Calculations on ScIr3Si7 (R-3c) with r2SCAN yield a states at Fermi level with spin-orbit coupling of 0.04 per eV per atom and a cohesive energy with spin-orbit coupling of 5.77 eV/atom.
With r2SCAN, we obtain for Sr4Pt3Cu (Pmm2) a states at Fermi level with spin-orbit coupling of 0.30 per eV per atom.
With r²SCAN+rVV10, we obtain for Sr2Pd3Bi3 (Immm) a states at Fermi level with spin-orbit coupling of 0.30 per eV per atom.
Calculations on Hf2Ru5AlB2 (P4/mbm) with r2SCAN yield a states at Fermi level with spin-orbit coupling of 0.55 per eV per atom and a cohesive energy with spin-orbit coupling of 6.61 eV/atom.
With r2SCAN, we obtain for TaFe2Pt8 (C2/m) a states at Fermi level with spin-orbit coupling of 0.65 per eV per atom and a cohesive energy with spin-orbit coupling of 5.68 eV/atom.
With r²SCAN+U, we obtain for Ra2FeThO6 (Fm-3m) a states at Fermi level with spin-orbit coupling of 0.16 per eV per atom.
Calculations on LaPdAu (P-62m) with r2SCAN yield a states at Fermi level with spin-orbit coupling of 0.45 per eV per atom.
Calculations on La8Rh5Ir (I-4) with r2SCAN yield a states at Fermi level with spin-orbit coupling of 0.69 per eV per atom and a cohesive energy with spin-orbit coupling of 5.27 eV/atom.
With r²SCAN+rVV10, we obtain for TlCu2MnTe4 (I-42m) a states at Fermi level with spin-orbit coupling of 0.32 per eV per atom.
With r2SCAN, we obtain for FeCuSb (R3m) a states at Fermi level with spin-orbit coupling of 0.50 per eV per atom.
With r2SCAN, we obtain for VFe3Ir12 (P4/mmm) a states at Fermi level with spin-orbit coupling of 0.85 per eV per atom and a cohesive energy with spin-orbit coupling of 6.15 eV/atom.
With r2SCAN, we obtain for Sc3TeS (P21/m) a states at Fermi level with spin-orbit coupling of 0.65 per eV per atom.